Q: What does r2SCAN give for a (110)-oriented Gd<sub>2</sub>Ti<sub>2</sub>O<sub>7</sub> surface (#36) (O-terminated, with Ti beneath, from the bulk band edges)?
A: The ionization potential (IP) is 6.59 eV.

Task: estimate the r2SCAN result for a (11-20)-oriented HfNb<sub>3</sub>O<sub>6</sub> surface (#148) (O-terminated, with O (out of NbO<sub>2</sub>), NbO (out of NbO<sub>2</sub>) and NbO beneath).
Answer: mean tensile surface stress (τ<sub>11</sub> + τ<sub>22</sub>)/2 -0.5 N/m

Q: What does r2SCAN give for a dilute Zr impurity in SrNiGe<sub>3</sub> (#107) (remark: it replaces Sr)?
A: The solution energy referenced to the solute chemical potential at saturation is 1.62 eV and the ΔV is -9.6 Å³ per solute atom.

Q: What does r2SCAN+rVV10 with HSE06 band edges give for H<sub>i</sub> in LaPS<sub>4</sub> (#142) (remark: further charges may be stable)?
A: The ZPL for capture of a valence-band hole (initial charge state -1) is 2.28 eV, the E<sub>rel</sub> (h⁺ capture at q = -1) is 0.89 eV, the average phonon energy ⟨ħω⟩ for hole trapping at a defect of charge -1 is 31 meV, the lower-bound estimate of the Huang–Rhys parameter S for hole trapping in charge state -1 is 28.8, the classical barrier height E<sub>b</sub> for nonradiative h⁺ capture at q = -1 is 0.54 eV and the photoluminescence peak energy for radiative recombination of a valence-band hole with the defect in charge state -1 is 1.39 eV.

Task: estimate the r2SCAN+rVV10 with HSE06 band edges result for O<sub>S</sub> in La<sub>2</sub>S<sub>3</sub> (#62) (Wyckoff 4c, x = 0.01, y = 0.25, z = 0.39).
Answer: (1+/0) charge transition level above the VBM 0.26 eV and (1+/0) charge transition level below the CBM 1.47 eV

Q: What does r2SCAN+rVV10 with HSE06 band edges give for Te<sub>S</sub> in Bi<sub>2</sub>TeS<sub>2</sub> (#160) (position 3a, x/a = 0, y/b = 0, z/c = 0.83)?
A: The zero-phonon line (ZPL) for electron capture at q = +2 is 0.64 eV, the Franck–Condon shift for electron capture at charge +2 is 0.52 eV, the average phonon energy for electron capture in charge state +2 is 17 meV, the lower bound on the Huang–Rhys factor S for electron capture in charge state +2 is 29.9 and the classical barrier for electron capture by multiphonon emission at a center of charge +2 is 0.01 eV.

Q: What does r2SCAN with HSE06 band edges give for a Nd substitutional on Cu in enargite Cu$_{3}$AsS$_{4}$ (site 2a at 0 0.16 0, in the growth that favours it most) (remark: further charges may be stable)?
A: The defect formation energy at mid-gap is 2.87 eV.

Q: What does r2SCAN give for a (111)-oriented L12 TiAl<sub>3</sub> surface (#221) (TiAl<sub>3</sub>-terminated, with TiAl<sub>3</sub> beneath)?
A: The surface energy is 1.07 J/m^2.

Task: estimate the r2SCAN result for a (101)-oriented CrO<sub>2</sub> surface (#62) (O-terminated, with O and CrO beneath).
Answer: change in distance of the outermost O atoms from the slab midplane on relaxation -0.03 angstrom

Task: estimate the r2SCAN result for a (100)-oriented TaSe<sub>4</sub> surface (#124) (Se-terminated, with Se and Ta beneath).
Answer: E<sub>vac</sub> − E<sub>F</sub> 5.43 eV

Q: What does r2SCAN give for the (10-10) surface of Ta2AlC MAX phase (P63/mmc) (ending in Ta2Al over Ta2Al)?
A: The E<sub>vac</sub> − E<sub>F</sub> is 4.22 eV.

Q: What does r2SCAN with HSE06 band edges give for Va<sub>Li</sub> in Li<sub>2</sub>O<sub>2</sub> (#12) (remark: further charges may be stable)?
A: The zero-phonon line (ZPL) for electron capture at q = 0 is 2.85 eV, the Franck–Condon shift for electron capture at charge 0 is 1.32 eV, the average phonon energy for electron capture in charge state 0 is 100 meV, the lower bound on the Huang–Rhys factor S for electron capture in charge state 0 is 13.3, the classical barrier for electron capture by multiphonon emission at a center of charge 0 is 0.44 eV and the PL peak position for radiative electron capture by the 0 charge state is 1.52 eV.